Simulation summary

Q: What does DFT-r2SCAN give for Ni$_{3}$Ir$_{2}$Cu (space group Fddd)?
A: The plasma frequency is 3.37 eV, the rms Fermi velocity is 2.33 ×10⁵ m/s, the resistivity times mean free path is 11.5 ×10⁻¹⁶ Ω m², the lowest plasma frequency is 2.43 eV, the highest plasma frequency is 4.23 eV and the resistivity times mean free path along best axis is 7.96 ×10⁻¹⁶ Ω m².

Task: estimate the DFT-r2SCAN result for LaCu$_{2}$Zn (space group R-3m).
Answer: plasma frequency 5.12 eV, rms Fermi velocity 5.57 ×10⁵ m/s, resistivity times mean free path 11.6 ×10⁻¹⁶ Ω m², lowest plasma frequency 3.24 eV, highest plasma frequency 5.84 eV and resistivity times mean free path along best axis 9.24 ×10⁻¹⁶ Ω m²

Task: estimate the DFT-r2SCAN result for Ta$_{2}$Mn$_{3}$Os (space group R-3m).
Answer: plasma frequency 2.87 eV, rms Fermi velocity 2.34 ×10⁵ m/s, resistivity times mean free path 14.9 ×10⁻¹⁶ Ω m², lowest plasma frequency 2.84 eV, highest plasma frequency 2.93 eV and resistivity times mean free path along best axis 14.0 ×10⁻¹⁶ Ω m²

Task: estimate the DFT-r2SCAN result for V2Fe3Rh3 (space group Pmmm).
Answer: plasma frequency 4.08 eV, rms Fermi velocity 3.34 ×10⁵ m/s, resistivity times mean free path 11.1 ×10⁻¹⁶ Ω m², lowest plasma frequency 3.65 eV, highest plasma frequency 4.61 eV and resistivity times mean free path along best axis 8.74 ×10⁻¹⁶ Ω m²